- CaMgFe4O6 [C2/m]: r2SCAN atomic volume 10 Å^3/atom
- Rb3K3OSe2 [Fmm2]: r2SCAN mass per unit volume 3.228 g cm⁻³, nearest-neighbor distance averaged over all atoms 2.767 angstrom, length of lattice vector a 10.28 angstrom, b 10.52 angstrom, c lattice constant 10.42 angstrom, average nearest-neighbor distance at the 12-coordinate Se site 3.681 angstrom
- Cs2PbCl2At2 [I4/mmm]: rSCAN atomic volume 45 Å^3/atom
- Ca4Co [Pm-3m]: PET-OMat-S (machine-learned potential) Hill shear modulus 15.47 GPa, VRH-averaged elastic modulus E 38.55 GPa, elastic modulus C11 50.15 GPa, elastic modulus C12 12.87 GPa, elastic modulus C44 13.65 GPa, νH 0.246